DFT results

| crystal | symmetry | method | remark | enthalpy of formation [eV atom⁻¹] |
|---|---|---|---|---|
| In1 Pd2 Si1 Sr1 | P4/nmm | MS-B86bl | doubtful: it includes the strain energy of another functional's geometry | -0.7 |